Simulation summary

Within r2SCAN, BiIn$_3$Pt$_4$Ba$_2$ (P$\bar{4}$m2) is found to have a width of hyperbolic range of 0.00 eV and a mean interband ε2 from 800 to 2500 nm of 40.
Within r2SCAN, SiO$_2$ (C2/c) is found to have a field gradient Vzz (Si) of 0.56 ×10²¹ V/m² and a field gradient's asymmetry (Si) of 0.48.
monoclinic MnSO$_3$·3H$_2$O was studied in r2SCAN+U+rVV10, where its mean Bader basin volume (Mn) equals 10.2 Å³, its mean Bader basin volume (H) equals 1.6 Å³, its mean Bader basin volume (S) equals 11.9 Å³ and its mean Bader basin volume (O) equals 15.6 Å³.
Within r2SCAN, Ti2Cu4GaAl (P4/mmm) is found to have a mean Bader basin volume (Ti) of 10.1 Å³, a mean Bader basin volume (Cu) of 15.7 Å³, a mean Bader basin volume (Ga) of 14.7 Å³ and a mean Bader basin volume (Al) of 8.7 Å³.